DFT results

compound & symmetry & system & theory & remark & result \\
\hline
MoReSe$_{4}$ & Cm & freestanding sheet, 2 layers thick & rev-vdW-DF2 & doubtful: the average over energy may be far from the value at the Fermi level itself, and can even change the other way & density of states within about 0.2 eV of the Fermi level 0.448 states/eV per atom \\
CoNiSn4 & R-3m & - & HISS & - & density of states within about 0.2 eV of the Fermi level 0.235 states/eV per atom \\
Ti$_{2}$SbTe$_{2}$ & R$\bar{3}$m & freestanding sheet, 2 layers thick & LDA & - & density of states within about 0.2 eV of the Fermi level 0.631 states/eV per atom \\
Ca$_{3}$Mg$_{2}$In$_{2}$ & Immm & (010)-oriented surface, 10.0 Å thick film & HSE12s & - & density of states within about 0.2 eV of the Fermi level 0.694 states/eV per atom \\
Heusler TiCo2Al & Fm-3m & (110) surface, 6.1 Å film & r2SCAN & - & density of states within about 0.2 eV of the Fermi level 0.501 states/eV per atom; spin polarisation near the Fermi level -15.65 %; largest spin moment on one atom 1.185 μB \\
LaBr$_{2}$ (lanthanum dibromide) & R3m & - & vdW-DF-C09 & - & density of states within about 0.2 eV of the Fermi level 1.414 states/eV per atom; mean Fermi velocity 1.201 10⁵ m/s \\
TaMo & Pmmm & (110)-oriented surface, 11.7 Å thick film & PBEsol & - & density of states within about 0.2 eV of the Fermi level 0.739 states/eV per atom \\
Sr$_{2}$Ni$_{2}$Sn$_{2}$N & C2/m & - & PBEsol & - & density of states within about 0.2 eV of the Fermi level 0.519 states/eV per atom; shear modulus (Hill average) 27.41 GPa; Young's modulus (Hill average) 70.80 GPa; Poisson's ratio (Hill average) 0.292; longitudinal speed of sound in a polycrystal 3.872 km/s; transverse speed of sound in a polycrystal 2.100 km/s \\
TiAuAl & P-6m2 & (11-20) surface, 8.7 Å film & r2SCAN & - & density of states within about 0.2 eV of the Fermi level 1.063 states/eV per atom \\
Au$_{3}$SnSb$_{2}$ & I4/mmm & (100)-oriented surface, 4.0 Å thick film & r2SCAN & - & density of states within about 0.2 eV of the Fermi level 0.388 states/eV per atom \\
Ag$_{2}$Cu$_{5}$ & R$\bar{3}$m & - & vdW-DF-cx & - & density of states within about 0.2 eV of the Fermi level 0.280 states/eV per atom \\
La3ZnAl3Si2 & P-62m & (10-10) surface, 6.2 Å film & HISS & - & density of states within about 0.2 eV of the Fermi level 0.301 states/eV per atom \\
Zr$_{2}$Ni$_{3}$Sn$_{2}$ & R3m & (11$\bar{2}$0)-oriented surface, 10.9 Å thick film & r2SCAN & - & density of states within about 0.2 eV of the Fermi level 0.660 states/eV per atom \\
VCo$_{3}$ & Pm$\bar{3}$m & (111)-oriented surface, 10.0 Å thick film & r2SCAN & doubtful & density of states within about 0.2 eV of the Fermi level 0.639 states/eV per atom; spin polarisation near the Fermi level -77.39 %; largest spin moment on one atom 1.756 μB \\
Ta5Sn & - & (010) film, about 14 Å thick ({110} on the underlying cubic axes) & HSE06 & - & density of states within about 0.2 eV of the Fermi level 0.646 states/eV per atom \\
In$_{2}$Te & C2/m & (001)-oriented surface, 18.5 Å thick film & r2SCAN & - & density of states within about 0.2 eV of the Fermi level 0.306 states/eV per atom \\
ScPtAgZn & F$\bar{4}$3m & - & HSE06 & - & density of states within about 0.2 eV of the Fermi level 0.400 states/eV per atom; mean Fermi velocity 8.061 10⁵ m/s \\
Mg$_{2}$RhSi & P6$_{3}$/mmc & (10$\bar{1}$0)-oriented surface, 3.6 Å thick film & r2SCAN+SOC & doubtful & density of states within about 0.2 eV of the Fermi level 0.319 states/eV per atom \\
Pd$_{4}$Au$_{3}$Sn$_{2}$ & C2/m & (010)-oriented surface, 8.3 Å thick film & r2SCAN+D3(BJ) & doubtful & density of states within about 0.2 eV of the Fermi level 0.361 states/eV per atom \\
Pt$_{3}$Ga & I4/mcm & - & rev-vdW-DF2 & - & density of states within about 0.2 eV of the Fermi level 0.540 states/eV per atom \\
ordered Hf$_{0.8}$Ti$_{0.2}$N & I4/m & (100)-oriented surface, 3.5 Å thick film & HSE06 & - & density of states within about 0.2 eV of the Fermi level 0.355 states/eV per atom \\
NiSe (nickel selenide) & P4$_{2}$/mnm & (110)-oriented surface, 9.1 Å thick film & r2SCAN & - & density of states within about 0.2 eV of the Fermi level 0.873 states/eV per atom \\
TaMoNiAl & F-43m & (110) surface, 6.5 Å film & PBEsol & - & density of states within about 0.2 eV of the Fermi level 1.075 states/eV per atom \\
Ti$_{2}$NbGe$_{2}$ & P4/mbm & (100)-oriented surface, 6.8 Å thick film & r2SCAN+D3(BJ) & - & density of states within about 0.2 eV of the Fermi level 0.900 states/eV per atom \\